Formula & Space group & Functional & Shear modulus G [GPa] & Modulus of elasticity in tension [GPa] \\
\hline
aluminum tin bismuth telluride Al4SnBi2Te & I-42m & r2SCAN+rVV10 & 26 & 66 \\
Li5ICl4 & R-3m & r2SCAN & 20 & 48 \\
A15 Nb3Pt & Pm-3n & PBEsol & 88 & 234 \\
hafnium aluminum oxide Hf3AlO & Cmcm & r2SCAN & 88 & 222 \\